Simulation summary

Calculations on Si on La's site next to interstitial H in hexagonal La2O3 (P-3m1) (charge +1, spin 1/2, about C1 symmetry, nucleus: Si with 4 O at 1.64 to 1.67 Å, part of the defect, 4.07 Å from the atom with the most spin) with r2SCAN on HSE06 geometries (remark: this charge is never the stable one; probably depends on the cell's size; the isotropic part lacks core polarization) yield an isotropic ²⁹Si hyperfine coupling a of -12.3 MHz and an axial ²⁹Si hyperfine coupling b (A∥ = a + 2b) of -0.29 MHz.
With PBE0-D3(BJ)/SMD//B3LYP-D4 with no outer waters, we obtain for the aqueous conversion of [Ce(CH4N2O)(H2O)7]³⁺ (dodecahedral, doublet, ligand bound by 1 carbonyl O) to [Ce(CH4N2O)(H2O)6]³⁺ (capped trigonal prismatic, doublet, ligand bound by 1 carbonyl O) (balanced by liquid water; ligand, in any protonation state: urea) (remark: not checked against measurements) a standard Gibbs energy change at 25 °C of 4.6 kJ/mol.
With GGA-PBEsol, we obtain for a foreign Mn atom on the (111) crystal face of iridium (No. 225) (unreconstructed, with the B step (close-packed, with a triangular microfacet), on the vicinal (332) surface with terraces 12.5 Å wide, one Mn per 8.1 Å of step, with Mn in place of a top-layer Ir atom in the terrace's middle) (remark: converged only to about 0.04 eV) a change in the work function from the clean surface's of 0.10 eV.
Calculations on a Zn atom (bonded to 4 O; 3.84 Å from the defect) at an O vacancy holding two H (charge 0; as two H on metals; the missing O was bonded to 1 In, 1 Ga and 2 Zn; nearest metals In at 2.1 Å, Zn at 2.1 Å, Zn at 2.1 Å, Ga at 2.5 Å and Zn at 3.4 Å) in a-InGaZnO (In:Ga:Zn = 1:1:2) with r²SCAN (remark: not checked against measurements; a learned potential made the glass; with the core hole its sign may differ) yield an initial-state Zn 1s binding-energy shift (relative to its element's mean in the defect-free film) of -0.25 eV and an initial-state Zn 1s binding-energy shift (relative to the same atom without the defect) of 0.19 eV.
Calculations on an ordered monolayer of the phosphonic acid C7H9O3P (R-PO(OH)2 → RPO3H* + ½ H2, R = benzyl) on pristine Mo(110) with rev-vdW-DF2 (remark: this kind of calculation missed its lab check) yield a packing density with the lowest energy per molecule (out of 3.58, 4.09 and 4.77) of 4.09 molecules/nm².
With PBEsol + Landauer transport, we obtain for Ru solute at the Σ13(510)[001] symmetric tilt grain boundary of fcc Cu (substituting for Cu, 1.02 solute atoms per nm²) (remark: the same calculation in r2SCAN missed its lab check on pure metals' clean boundaries; what a magnetic solute adds depends strongly on the functional; the functionals differ on the solute's moment; may not be converged; its magnetic state is unsure) a specific resistance added to the clean boundary's of 0.15 fΩ m², a specific resistance of 0.261 fΩ m², a mean electron reflection probability of 22.8 % and a Landauer conductance per area of 0.8739 ×10¹⁵ S/m².
Calculations on a Zn atom (bonded to 4 O; 3.94 Å from the defect) at interstitial H (charge -1; as a hydroxyl; nearest metals Zn at 2.7 Å, In at 2.7 Å, Zn at 2.8 Å, Zn at 3.1 Å and Zn at 3.1 Å) in In-Zn-O in the amorphous phase (In:Zn at. ratio 1:2) with r²SCAN (remark: such values missed their lab check; a learned potential made the glass; it may ionize in a larger cell; metals trap two of the electrons, and in HSE06 such forms are almost never as stable as charge +1; includes a lasting rearrangement of the glass) yield a quadrupole coupling C_Q of ⁶⁷Zn of -13.1 MHz and a field-gradient asymmetry η of 0.20.
Calculations on gaseous PI2 (name: phosphorus diiodide) with binary-encounter-Bethe (BEB) theory on G0W0 levels//ωB97X-D3(BJ) (remark: this method missed its lab check) yield a peak total electron-impact ionization cross section of 15.2 Å².
Calculations on the reaction Rh(cod)(Cp)* → Rh(Cp)* + cod* on Rh(211) precovered with 1.1 (Cp) per nm² (1.78 nm² cell, cod: 1,5-cyclooctadiene) with r2SCAN+rVV10//rev-vdW-DF2 (remark: the same calculation in rev-vdW-DF2 missed its lab check on clean surfaces' barriers; DFT didn't follow the whole path; the slab's lower magnetic state isn't used) yield an energy of the transition state relative to the gas-phase reactant of -2.65 eV.
Calculations on a complex of N at the O position and Mg at the Al position (NO–MgAl) in α-aluminum(III) oxide (charge +1, spin 1/2, about C1 symmetry, nucleus: Mg with 5 O at 1.85 to 2.22 Å and 1 N at 2.15 Å, part of the defect, 2.15 Å from the atom with the most spin) with HSE yield a quadrupole coupling eQVzz/h of ²⁵Mg of -10.4 MHz, a field-gradient asymmetry η of 0.14, a net spin on the atom (in its Voronoi cell) of 0.010 electrons, a net s spin on the atom (in its PAW sphere) of -0.001 electrons and a net d spin on the atom (in its PAW sphere) of 0.003 electrons.
Calculations on CH2CH2OH adsorbed on the (0001) surface of Ru precovered with 1.9 chd per nm² (1.59 nm² cell, chd: 1,3-cyclohexadiene) with optB88-vdW//rev-vdW-DF2 (remark: the same calculation in rev-vdW-DF2 missed its lab check on clean surfaces; the clean surface's cell may differ in width) yield a change in adsorption energy from the clean surface (positive if weaker) of 0.16 eV.
Calculations on the etch step (*O)2SiF2 + HF(g) → (*O)SiF3 + *OH (HF breaking the Si-O back bond; once the site has reacted with 1 HF) on a-SiO2 with a surface fluorine concentration of 4.1 at./nm² (at the Si that starts bonded to F at 1.56, F at 1.57, O at 1.60 and O at 1.60 Å, whose 1.60 Å bond breaks, 1.45 nm² cell) with HSE06-D3(BJ)//r2SCAN+rVV10 with a ωB97M-V cluster correction (remark: not checked against measurements; one patch of a glass that a learned potential made; one site of one small amorphous model; the surface is metastable, as it has a lower form) yield an adsorption energy before reaction (negative if bound) of -0.34 eV and a reaction energy (from the separated reactants to the product) of -0.38 eV.
Calculations on Au at the In position (AuIn) in cubic diindium trioxide (on the In site with 6 O neighbours at a mean 2.18 Å, net spin 1 μB at charge +1 and 0 μB at charge 0, in a metastable form at charge 0) with HISS + one-dimensional multiphonon theory with HSE06 coupling (remark: one charge is never the lowest (negative U); other routes probably dominate; such values missed their lab check badly, and real capture can be far faster) yield a direct multiphonon capture cross-section at 300 K (electron capture at charge +1) of 2.5e-15 cm².
Calculations on the reaction O-Zr(C5H5)(NMe2)2* + H2O → O-Zr(C5H5)(NMe2)(OH)* + HNMe2 (co-reactant's ligand exchange; following O-H* + ZrCp(NMe2)3 → O-Zr(C5H5)(NMe2)2* + HNMe2; the grafted Zr is bonded to two O of the surface) on amorphous InGaZnO4 surface with an OH density of 6.9 nm⁻² (1.16 nm² cell) with r2SCAN+rVV10 (remark: one patch of a glass that a learned potential made) yield a zero-point correction to the adsorption energy before reaction of 0.12 eV and a zero-point correction to the reaction energy (from the separated reactants to the separated products) of 0.03 eV.
Calculations on Hg at the Sn position (HgSn) in cassiterite (tin(IV) oxide) (net spin 1 μB at charge +1 and 2 μB at charge 0) with r²SCAN (remark: one charge would lose its carrier to a band; the carrier changes its orbital on the way; from an extrapolated curve; such barriers missed their lab check, and real ones can be far lower) yield a Marcus capture barrier (electron capture at charge +1) of 0.43 eV, a classical capture barrier from the configuration-coordinate curves (hole capture at charge 0) of 0.17 eV and a Marcus capture barrier (hole capture at charge 0) of 0.18 eV.
With HSE, we obtain for H interstitial near the SiO2–Ge(001) interface (4.2 Å into the Ge from interface 2, bonded to 2 Ge at charge +1, bonded to 1 Ge at charge -1, Fermi level at the VBM of Ge, against H2 molecules) (remark: one site in one model; not checked against measurements) a formation energy (charge 0) of 1.44 eV.